Calculated properties

Task: estimate the DFT (PBEsol) result for GaInAs2 (space group P-4m2) (on the lattice of GaInP2).
Answer: calculated E_gap 0.48 eV
In the lab, unstrained Ga0.5In0.5As (alloy, F-43m) shows a band gap of 0.75 eV.

Task: estimate the HSE03 result for ceria (CeO2).
Answer: calculated E_gap 3.42 eV
Experimentally, it has a band gap of 3.2 eV (approximate value).

Task: estimate the HSEsol result for BeInN (space group P2_1/c, #14) (in the LiBeN lattice).
Answer: calculated E_gap 0.00 eV

Task: estimate the HSE06 hybrid DFT result for TaAlO4 (space group P1, #1) (Cm ordering, 62% unlike pairs).
Answer: calculated E_gap 5.32 eV

Task: estimate the r2SCAN meta-GGA result for hcp Cd (space group P63/mmc) (+2% biaxial strain in the (0001) plane).
Answer: calculated E_gap 0.00 eV
Experimentally, unstrained Cd (P63/mmc) has a band gap of 0 eV (a metal, no gap).

Task: estimate the optB88-vdW result for WS3 (space group Pm-3m, #221) ((111) in-plane biaxial strain of +1.2%).
Answer: calculated E_gap 0.00 eV

Task: estimate the PBE+D3(BJ) result for AgPO2H2 (space group C2/m).
Answer: calculated E_gap 2.11 eV

Task: estimate the DFT (PBEsol) result for CuZn (space group P4mm, #99) (in the MgCu lattice).
Answer: calculated E_gap 0.00 eV
As measured, unstrained CuZn (Pm-3m) has a band gap of 0 eV (metallic, no gap).

Task: estimate the HSE06@PBE result for ordered Ge0.2Si0.8C (space group I-4, #82).
Answer: calculated E_gap 2.36 eV

Task: estimate the r2SCAN0 result for SnGeS2 (space group Cm) (+1.5% biaxial strain in the (001) plane, other dimensions held) (remark: doubtful: the gap is so narrow that the bands may be crossed or inverted).
Answer: calculated E_gap 0.12 eV

Q: What does MS2 give for HgLi2I4 (space group I-4, #82)?
A: The calculated E_gap is 2.53 eV.

Q: What does DFT (PBEsol) give for InCdScO4 (space group R3m, #160) (external pressure of 7.5 GPa)?
A: The calculated E_gap is 1.37 eV.

Q: What does DFT (PBEsol) give for TaSi2C3 (space group P3m1, #156) ((0001) in-plane biaxial strain of -0.8%)?
A: The calculated E_gap is 0.00 eV.

Q: What does r2SCAN0 give for AlScLuYO6 (space group R3, #146)?
A: The calculated E_gap is 7.35 eV.

Q: What does HSEsol give for HfPbLa2O6 (space group R-3, #148) (external pressure of 8 GPa)?
A: The calculated E_gap is 2.97 eV.

Task: estimate the HSEsol result for ordered Cs0.5Na0.5F (space group P4/mmm, #123).
Answer: calculated E_gap 5.78 eV